Computed values

Crystal  Space group  Case  Method  Remark  Result
PtRh₂S₄  I4₁/amd  neutral V_S center, 28-atom supercell  PBEsol  -  density of states within about 0.4 eV of the Fermi level 0.540 states/eV per atom
Y₅RhAu₄  P4/mmm  neutral Y_Au center (8-fold site), 40-atom supercell  PBEsol  -  density of states within about 0.4 eV of the Fermi level 0.770 states/eV per atom
CoIn₈  P31m  -  PBEsol  -  density of states within about 0.4 eV of the Fermi level 0.495 states/eV per atom
La₂RuPd  Fm3̄m  neutral Pd_La center, 32-atom supercell  HSE06  -  density of states within about 0.4 eV of the Fermi level 0.504 states/eV per atom
Ti₃AgCu₄  Pmm2  Au_Ag center, 1 out of 4  optB88-vdW  -  density of states within about 0.4 eV of the Fermi level 0.851 states/eV per atom
Si₃CGe₂  Cm  neutral V_C center, 36-atom supercell  HSE06  -  density of states within about 0.4 eV of the Fermi level 0.108 states/eV per atom
TiNb2Mo  Fm-3m  -  HISS  -  density of states within about 0.4 eV of the Fermi level 1.173 states/eV per atom
L12 TiIr₃  Pm3̄m  As_Ir center, 1 out of 24  vdW-DF2  -  density of states within about 0.4 eV of the Fermi level 0.620 states/eV per atom
YNiSn  P31m  In_Sn center, 1 out of 9  OFR2  -  density of states within about 0.4 eV of the Fermi level 0.502 states/eV per atom
HfWRuC  P-6m2  -  r²SCAN+rVV10  -  density of states within about 0.4 eV of the Fermi level 0.494 states/eV per atom
Co₃Al₃Si  R3̄m  -  r²SCAN+rVV10  -  density of states within about 0.4 eV of the Fermi level 0.377 states/eV per atom; spin polarisation near the Fermi level 19.46 %; largest spin moment on one atom 0.490 μB
Hf₄IrZn₃  Pmmm  neutral Zn_Hf center (next to 8 Zn), 32-atom supercell  HSE06  -  density of states within about 0.4 eV of the Fermi level 0.368 states/eV per atom
CoAu₃Al₆  P3m1  -  OFR2  -  density of states within about 0.4 eV of the Fermi level 0.245 states/eV per atom
BaNbP₂O₈  C2/m  S_O center (site 2 of 3), 1 out of 24  r²SCAN  doubtful: the average over energy may be far from the value at the Fermi level itself, and can even change the other way  density of states within about 0.4 eV of the Fermi level 0.452 states/eV per atom
Ti₃Sn  Cmcm  -  HSE06  -  density of states within about 0.4 eV of the Fermi level 0.703 states/eV per atom
Y₈As₃PS₃  R3̄m  neutral Hᵢ center, 30-atom supercell  r²SCAN  -  density of states within about 0.4 eV of the Fermi level 0.341 states/eV per atom
B2 IrAl  -  Li_Ir center, 1 out of 16  BLYP  -  density of states within about 0.4 eV of the Fermi level 0.192 states/eV per atom
ZrTiSeTe3  Pm  -  LDA  -  density of states within about 0.4 eV of the Fermi level 0.441 states/eV per atom
IrSn2  Fm-3m  W substituting for Sn, 1 in 16  PBEsol  -  density of states within about 0.4 eV of the Fermi level 0.380 states/eV per atom
Ru₂NiCu  P4/mmm  neutral Ru_Cu center, 36-atom supercell  PBEsol  -  density of states within about 0.4 eV of the Fermi level 1.270 states/eV per atom
Pt₃Ni₅  Cmmm  -  r²SCAN  -  density of states within about 0.4 eV of the Fermi level 1.100 states/eV per atom; spin polarisation near the Fermi level -66.66 %; largest spin moment on one atom 0.931 μB
Y₃NiZn₂Al₃  P6̄2m  -  LDA  -  density of states within about 0.4 eV of the Fermi level 0.671 states/eV per atom
CuMn₄GaSe₈  I4̄m2  neutral Ga_Mn center, 28-atom supercell  PBEsol  -  density of states within about 0.4 eV of the Fermi level 0.606 states/eV per atom; spin polarisation near the Fermi level -8.17 %; net spin moment of the cell 23.31 μB; largest spin moment on one atom 3.389 μB
Ti₃CrN₄  Pmmm  neutral Cr_Ti center (site 1 of 2), 32-atom supercell  HSE06  -  density of states within about 0.4 eV of the Fermi level 0.239 states/eV per atom; spin polarisation near the Fermi level -25.22 %; net spin moment of the cell 10.19 μB; largest spin moment on one atom 2.496 μB
Zr₂AuAl₂  P4/mbm  -  AM05  -  density of states within about 0.4 eV of the Fermi level 0.445 states/eV per atom
ScAuGa  P6̄m2  neutral Au_Ga center, 36-atom supercell  rev-vdW-DF2  doubtful  density of states within about 0.4 eV of the Fermi level 0.502 states/eV per atom
AuCu₅Sn₄  P1  neutral V_Cu center (next to 4 Cu and 6 Sn), 30-atom supercell  r²SCAN  -  density of states within about 0.4 eV of the Fermi level 0.316 states/eV per atom
In₂Al₂N₃P  P3m1  -  PBEsol  -  density of states within about 0.4 eV of the Fermi level 0.230 states/eV per atom
BaMg₆Zn₄  P6̄m2  -  MS0  -  density of states within about 0.4 eV of the Fermi level 0.399 states/eV per atom
BaPtBi  P6̄m2  neutral V_Pt center, 24-atom supercell  r²SCAN+D3(BJ)-ATM+SOC  doubtful  density of states within about 0.4 eV of the Fermi level 0.605 states/eV per atom
V₂SnO₆  P3̄1m  -  r²SCAN  -  density of states within about 0.4 eV of the Fermi level 0.418 states/eV per atom; spin polarisation near the Fermi level 99.21 %; largest spin moment on one atom 0.876 μB
Ba4Pd3Cu  Pmm2  -  r²SCAN+rVV10  -  density of states within about 0.4 eV of the Fermi level 0.459 states/eV per atom